Calculated properties

According to r²SCAN, CaLa2GeO (space group P4/mmm) has a density of 5.748 g/cm³, a mean distance to the nearest neighbour of 2.623 Å, a lattice constant a of 5.010 Å, a lattice constant c of 4.679 Å and a mean distance from the Ge site to its 12 nearest neighbours of 3.466 Å. At the r²SCAN level, ZrAuAl (space group F-43m) shows a density of 8.412 g/cm³, a mean distance to the nearest neighbour of 2.724 Å, a lattice constant a of 6.290 Å and a mean distance from the Zr site to its 4 nearest neighbours of 2.724 Å. At the r²SCAN level, SrGe₃Si (space group I4mm, #107) shows a density of 5.115 g/cm³, a mean distance to the nearest neighbour of 2.709 Å, a lattice constant a of 4.873 Å and a mean distance from the Ge site to its first shell of neighbours of 2.639 Å. At the r2SCAN+D3(BJ) level, In₂SSeTe (space group P2₁/m, #11) shows a density of 5.771 g/cm³, a mean distance to the nearest neighbour of 2.633 Å, a lattice constant a of 6.961 Å, a lattice constant b of 4.042 Å, a lattice constant c of 9.927 Å and a β of the conventional cell of 105.2 °. According to r²SCAN, IrPd intermetallic (space group R3̄m, #166) has a density of 17.16 g/cm³, a mean distance to the nearest neighbour of 2.731 Å, a lattice constant a of 2.731 Å, a lattice constant c of 13.42 Å and a mean distance from the Ir site to its 12 nearest neighbours of 2.734 Å. According to GGA-PBEsol, the cesium rubidium gallium fluoride CsRb₂GaF₆ (space group P1̄, #2) has a density of 4.209 g/cm³, a mean distance to the nearest neighbour of 2.176 Å, a lattice constant a of 6.235 Å, a lattice constant b of 6.370 Å, a lattice constant c of 6.579 Å and a mean distance from Rb to its 6 nearest neighbours of 2.862 Å. At the r²SCAN level, the lanthanum cobalt tin boride LaCo₂Sn₂B (space group P4/mmm, #123) shows a density of 7.814 g/cm³, a mean distance to the nearest neighbour of 2.420 Å, a lattice constant a of 4.081 Å, a lattice constant c of 6.445 Å and a mean distance from the Sn site to its 4 nearest neighbours of 2.590 Å. According to HSE, the potassium indium chloride KInCl₂ (space group R3̄m, #166) has a density of 2.219 g/cm³, a mean distance to the nearest neighbour of 2.875 Å, a lattice constant a of 4.661 Å, a lattice constant c of 26.82 Å and a mean distance from the In site to its 2 nearest neighbours of 2.773 Å. According to r²SCAN, IrPtSn₄ intermetallic (space group P4/mmm, #123) has a density of 10.85 g/cm³, a mean distance to the nearest neighbour of 2.767 Å, a mean distance from Pt to its 8 nearest neighbours of 2.794 Å and a mean distance from Ir to its 8 nearest neighbours of 2.762 Å. According to r²SCAN, stannite Zn₂CuInS₄ has a density of 4.457 g/cm³, a mean distance to the nearest neighbour of 2.335 Å, a lattice constant a of 5.454 Å, a lattice constant c of 10.96 Å and a mean distance from Zn to its 4 nearest neighbours of 2.345 Å. According to r2SCAN+rVV10, SnMoS₂Se₂ (space group P3m1, #156) has a density of 5.484 g/cm³, a mean distance to the nearest neighbour of 2.537 Å, a lattice constant a of 3.543 Å, a lattice constant c of 24.32 Å and a mean distance from the Mo site to its 6 nearest neighbours of 2.523 Å. According to r²SCAN, ordered Rb₁.₂₅Na₀.₇₅S (space group Pm, #6) has a density of 2.820 g/cm³, a mean distance to the nearest neighbour of 2.998 Å, a lattice constant a of 7.927 Å, a lattice constant b of 4.885 Å, a lattice constant c of 9.550 Å and a β of the conventional cell of 96.08 °.